Task: estimate the r2SCAN result for LaPtCuIn2 (space group P4/nmm) (remark: doubtful: it includes the strain energy of another functional's geometry).
Answer: formation energy -0.66 eV per atom

Task: estimate the r2SCAN+SOC result for Sc5Pb4 (space group C2/m, monoclinic).
Answer: formation energy -0.51 eV per atom

Q: What does SOGGA give for MoIrNi (space group P2_1/m, monoclinic) (remark: doubtful: it includes the strain energy of another functional's geometry)?
A: The formation energy is -0.23 eV per atom.

Task: estimate the PBEsol result for MgHg2Zn3Se6 (space group Cm, monoclinic).
Answer: formation energy -0.57 eV per atom

When U3O8 (orthorhombic, Amm2) is measured, the formation enthalpy is -3574.8 kJ/mol (298 K).
Task: estimate the HSE06 result for beta-triuranium octoxide (remark: doubtful: it includes the strain energy of another functional's geometry).
Answer: formation energy -3.46 eV per atom

Q: What does PBEsol give for W2MoGe6 (space group C222)?
A: The formation energy is -0.03 eV per atom.

Task: estimate the r2SCAN result for Pb6Mg4Se4TeS5 (space group Pm, monoclinic).
Answer: formation energy -0.93 eV per atom

Q: What does RPA@r2SCAN give for NaAgMnH6 (space group F-43m, cubic) (remark: doubtful: it includes the strain energy of another functional's geometry)?
A: The formation energy is 0.17 eV per atom.

Q: What does r2SCAN give for Zr5Ni4Al (space group P4/m, tetragonal)?
A: The formation energy is -0.48 eV per atom.

Task: estimate the SCAN result for AgCu4NiSn2 (space group Pm, monoclinic) (remark: doubtful: it includes the strain energy of another functional's geometry).
Answer: formation energy 0.05 eV per atom

Task: estimate the LDA result for Tl4CsH5 (space group R-3m, rhombohedral) (remark: doubtful: it includes the strain energy of another functional's geometry).
Answer: formation energy 0.16 eV per atom

Experiment gives CoSi (P213) a formation enthalpy of -100.5 kJ/mol (cubic).
Q: What does r2SCAN give for B20 cobalt monosilicide?
A: The formation energy is -0.51 eV per atom.

Task: estimate the PBEsol result for CrPt5 (space group Pm).
Answer: formation energy -0.08 eV per atom

Q: What does HSE06 give for RuFeCoGa (space group F-43m, cubic)?
A: The formation energy is -0.35 eV per atom.

Task: estimate the PBEsol result for Au6InSb (space group I4/mmm).
Answer: formation energy -0.05 eV per atom

Task: estimate the LAK result for AcAgSeO6 (space group P312).
Answer: formation energy -1.41 eV per atom